First-principles data

RhCo (space group Pmmn, #59) | optB88-vdW | N(E) within ~0.2 eV of EF: 1.348 states/eV per atom | mean magnitude of the group velocity on the Fermi surface: 2.729 10⁵ m/s | spin polarisation near the Fermi level: 8.16 % | max. atomic spin moment ms: 1.551 μB